Calculated properties

## Al5B2P2As5 (R3m), +3% isotropic strain within the (0001) plane
SCAN results
reciprocal of the direction-averaged inverse hole effective mass: 0.273 m_0

## pyrite-type TiO2 (Pa-3)
WC results
reciprocal of the direction-averaged inverse hole effective mass: 0.713 m_0
experimental value: TiO2 (anatase, I41/amd): hole mass = 0.8 m_e (298 K)

## Ba2AlSiP (P2_1/m)
rSCAN results
reciprocal of the direction-averaged inverse hole effective mass: 0.303 m_0

## Sn4Se3Te, ultrathin sheet, in-plane ε_xx = ε_yy = +2.25%
GLLB-SC results
reciprocal of the direction-averaged inverse hole effective mass: 0.315 m_0

## CCl3F3Si (C2/m), uniaxial [100] strain of +0.8%
r2SCAN+D3(BJ) results
remark: doubtful
reciprocal of the direction-averaged inverse hole effective mass: 2.697 m_0

## N (Immm), pressurized to 3 GPa
LDA results
reciprocal of the direction-averaged inverse hole effective mass: 2.982 m_0

## B2PAs (R3m), -2.4% biaxial strain in the (10-10) plane
GFN1-xTB (tight binding) results
reciprocal of the direction-averaged inverse hole effective mass: 0.224 m_0
energy relative to the unstrained structure: 18.28 meV per atom
average in-plane stress (tensile positive): -10.14 GPa

## Na2SnBrI3 (I4mm), at 3 GPa
PBEsol results
remark: doubtful: the k-mesh, or the interpolation on it, may be too coarse
reciprocal of the direction-averaged inverse hole effective mass: 0.076 m_0

## C14H10In2Cl4O4 (P-1)
r2SCAN+D4 results
remark: doubtful
reciprocal of the direction-averaged inverse hole effective mass: 4.751 m_0

## SrVI4 (P2/m)
r2SCAN+D3(BJ) results
remark: doubtful
reciprocal of the direction-averaged inverse hole effective mass: 2.708 m_0

## indium aluminum gallium selenide In2AlGaSe4 (P1)
TM results
reciprocal of the direction-averaged inverse hole effective mass: 0.307 m_0

## C6H12N2O4Sn (C2/c)
optB88-vdW results
remark: doubtful
reciprocal of the direction-averaged inverse hole effective mass: 4.609 m_0